Ta5N6 (P63/mcm), La on Ta's site, the lowest of the inequivalent sites
functional: PBEsol on r2SCAN geometries
remark: not checked against measurements
heat of solution of lanthanum (references: bulk La and bulk Ta): 1.74 eV